Calculations on H interstitial in amorphous In-Ga-O (In:Ga = 1:2) (sample #6, 180 atoms) with HSE06 + transition-state theory with r2SCAN prefactors (remark: a learned potential made the glass; the activation energy is too high, to judge by measurements) yield a log10 of the diffusivity's Arrhenius prefactor in cm²/s (charge +1, 100 to 400 °C) of -1.9. Calculations on an O vacancy in amorphous In-Ga-Zn oxide (In:Ga:Zn = 1:1:4) (156-atom sample no. 2) with r2SCAN + transition-state theory (remark: a learned potential made the glass; not checked against measurements; corrected for the glass's own relaxation) yield a log10 of the diffusivity's Arrhenius prefactor in cm²/s (charge +2, 100 to 400 °C) of 0.6. Calculations on H_i defect in amorphous In-Ga-Zn oxide, cation ratio In:Ga:Zn = 4:2:3 (sample #2, 168 atoms) with HISS + transition-state theory with r2SCAN prefactors (remark: a learned potential made the glass; the activation energy is too high, to judge by measurements) yield a log10 of the diffusivity's Arrhenius prefactor in cm²/s (charge +1, 100 to 400 °C) of -0.9. Calculations on interstitial H in amorphous In-Ga-Zn oxide (In:Ga:Zn = 2:3:1) (174-atom sample no. 3) with HISS + transition-state theory with r2SCAN prefactors (remark: a learned potential made the glass; the activation energy is too high, to judge by measurements) yield a log10 of the diffusivity's Arrhenius prefactor in cm²/s (charge +1, 100 to 400 °C) of -1.0. Calculations on V_O in amorphous In-Zn-O (In:Zn = 1:2 at. ratio) (sample #6, 156 atoms) with HSE06 + transition-state theory with r2SCAN prefactors (remark: a learned potential made the glass; not checked against measurements) yield a log10 of the diffusivity's Arrhenius prefactor in cm²/s (charge +2, 100 to 400 °C) of -0.9. With r2SCAN + transition-state theory, we obtain for H interstitial in amorphous Ga-Zn-O (Ga:Zn = 1:1) (sample #7, 162 atoms) (remark: a learned potential made the glass; the activation energy is too high, to judge by measurements) a log10 of the diffusivity's Arrhenius prefactor in cm²/s (charge +1, 100 to 400 °C) of -1.9. With DD-PBE0 + transition-state theory with r2SCAN prefactors, we obtain for an O vacancy in amorphous In-Ga oxide (In:Ga = 1:5) (180-atom sample no. 6) (remark: a learned potential made the glass; not checked against measurements; corrected for the glass's own relaxation) a log10 of the diffusivity's Arrhenius prefactor in cm²/s (charge +2, 100 to 400 °C) of -0.7. With HISS + transition-state theory with r2SCAN prefactors, we obtain for an O vacancy in amorphous In-Zn oxide (In:Zn = 2:1) (168-atom sample no. 8) (remark: a learned potential made the glass; not checked against measurements; corrected for the glass's own relaxation) a log10 of the diffusivity's Arrhenius prefactor in cm²/s (charge +2, 100 to 400 °C) of -0.6.